Simulation summary

With BLYP+U, we obtain for Cu₂CdSiTe₃Se (space group Cm, #8) (remark: doubtful: the gap is so narrow that the bands may be inverted) a hole effective mass m_h* harmonically averaged over directions of 0.118 m0.
With r²SCAN, we obtain for ZnInGaSe₄ (space group I4̄, #82) a hole effective mass m_h* harmonically averaged over directions of 0.333 m0, a highest Gamma-point phonon wavenumber of the calculated cell of 258.2 1/cm and a mixing enthalpy with respect to I4̄2m ZnIn₂Se₄ and I4̄2m ZnGa₂Se₄ of -1.572 meV per atom.
With GGA-PBEsol, we obtain for KInH₂F₄ (space group I422, #97) a hole effective mass m_h* harmonically averaged over directions of 0.887 m0.
Calculations on Pb₄GeS₃Se₂ (space group I4mm, #107) with GGA-PBEsol (remark: doubtful: the gap is so narrow that the bands may be inverted) yield a hole effective mass m_h* harmonically averaged over directions of 0.221 m0.
Calculations on SrCaAl₂Si₂O₈F₂ (space group C2, #5) with r²SCAN+D3(BJ)-ATM yield a hole effective mass m_h* harmonically averaged over directions of 2.999 m0, a highest Gamma-point phonon wavenumber of the calculated cell of 966.9 1/cm and a mixing enthalpy with respect to C2/c CaAlSiO₄F and C2/c SrAlSiO₄F of 1.036 meV per atom.
With r²SCAN, we obtain for AsCrF₆ (space group R3̄, #148) a hole effective mass m_h* harmonically averaged over directions of 3.568 m0 and a largest on-site spin moment of 2.559 μ_B.
Calculations on Ga2SeS4 (space group C2/m) with r²SCAN+D3(BJ) yield a hole effective mass m_h* harmonically averaged over directions of 0.756 m0 and a highest Gamma-point phonon wavenumber of the calculated cell of 416.3 1/cm.
Calculations on ScAl2N3 (space group I-4m2) with GGA-PBEsol (remark: doubtful) yield a hole effective mass m_h* harmonically averaged over directions of 1.766 m0.
Calculations on FrYTe₂ (space group P6₃/mmc, #194) with r²SCAN yield a hole effective mass m_h* harmonically averaged over directions of 0.467 m0.
Calculations on TiSi₂C₃ (space group P3m1, #156) with GLLB-SC yield a hole effective mass m_h* harmonically averaged over directions of 0.708 m0.
With GGA-PBEsol, we obtain for Pb₃MgGeTe₅ (space group R3m, #160) a hole effective mass m_h* harmonically averaged over directions of 0.119 m0.
Calculations on BeLi2Cl4 (space group I-42m) with HSEsol (remark: doubtful) yield a hole effective mass m_h* harmonically averaged over directions of 2.805 m0.
Calculations on Ag2CdSiSTe3 (space group Cm) with r²SCAN yield a hole effective mass m_h* harmonically averaged over directions of 0.535 m0.
Calculations on MgHgZn₂Te₄ (space group R3m, #160) with optB88-vdW yield a hole effective mass m_h* harmonically averaged over directions of 0.140 m0.
Calculations on Mg3Hg2Te5 (space group R3m) with GGA-PBEsol yield a hole effective mass m_h* harmonically averaged over directions of 0.127 m0.
With r²SCAN, we obtain for Zn₂SiGePAs₃ (space group P1, #1) a hole effective mass m_h* harmonically averaged over directions of 0.201 m0, a highest Gamma-point phonon wavenumber of the calculated cell of 444.4 1/cm and a mixing enthalpy with respect to C2 Zn₂Si₂PAs₃ and C2 Zn₂Ge₂PAs₃ of 0.186 meV per atom.